Simulation summary

(110) PtRu surface (space group #129), 7.6 Å thick film; PBEsol; density of states within about 0.2 eV of the Fermi level 1.157 states/eV per atom
VIn3O4 (space group #44); SCAN; electron effective mass 0.79 m_e
PdPtSi (space group #62), neutral Si vacancy (V_Si), supercell of 24 atoms; rMS-RPBEl; density of states within about 0.4 eV of the Fermi level 0.343 states/eV per atom
Au3InSb2 (space group I4/mmm), (100) surface, 4.0 Å film; r2SCAN+SOC (remark: doubtful); density of states within about 0.2 eV of the Fermi level 0.507 states/eV per atom